harmonic transition-state theory on RPBE//rev-vdW-DF2 run on reaction Rh(acac)(cod)* → Rh(CH3C(O)CHC(CH2)O)(cod)* + H* on Rh(211) precovered with 4.5 Si per nm², 1.78 nm² cell, acac: acetylacetonate, cod: 1,5-cyclooctadiene (remark: may be too fast, as any rise to the separated fragments isn't counted) finished: log10 of the forward rate constant in s⁻¹ at 200 °C = 6.4, log10 of the forward rate constant in s⁻¹ at 300 °C = 7.5, log10 of the forward rate constant in s⁻¹ at 400 °C = 8.3, log10 γ at 300 °C, γ = reaction probability per gas-surface collision = -11.1
harmonic transition-state theory on r2SCAN+rVV10//rev-vdW-DF2 run on reaction Ir(C2H4)2(acac)* + O* → Ir(CH3C(O)CC(CH3)O)(C2H4)2* + OH* on Ir(211) precovered with 7.7 O per nm², 1.82 nm² cell, acac: acetylacetonate (remark: the same calculation in rev-vdW-DF2 missed its lab check on clean surfaces' barriers; the barrier may be too high, as the path starts above the reactants' lowest state; may be too fast, as any rise to the separated fragments isn't counted) finished: log10 k_fwd (s⁻¹ per site, unit coverages) at 200 °C = -10.5, log10 k_fwd (s⁻¹ per site, unit coverages) at 300 °C = -6.5, log10 k_fwd (s⁻¹ per site, unit coverages) at 400 °C = -3.7
harmonic transition-state theory on optB88-vdW//rev-vdW-DF2 run on the reaction CH3CH(CH3)OH* → CH3C(CH3)OH* + H* on Ru(0001) precovered with 2.9 CH2CHCH2 per nm², 1.02 nm² cell (remark: the same calculation in rev-vdW-DF2 missed its lab check on clean surfaces' barriers; may be too fast, as any rise to the separated fragments isn't counted) finished: log10 of the forward rate constant in s⁻¹ at 200 °C = 2.3, log10 of the forward rate constant in s⁻¹ at 300 °C = 4.0, log10 of the forward rate constant in s⁻¹ at 400 °C = 5.2
harmonic transition-state theory on RPBE//rev-vdW-DF2 run on CH₃OH* → CH₂OH* + H* on Mo(321) precovered with 6.3 I/nm², in-plane cell area 1.11 nm² (remark: the layer rearranges into a higher form than its reference, and a lower one may exist) finished: log10 of the forward rate constant in s⁻¹ at 200 °C = 0.3, log10 of the forward rate constant in s⁻¹ at 300 °C = 2.4, log10 of the forward rate constant in s⁻¹ at 400 °C = 3.9, base-10 logarithm of the per-site reverse rate constant in s⁻¹ at 300 °C and unit coverages = 4.8, log10 of the reactive sticking probability at 300 °C, assuming no blocking by the layer = -14.5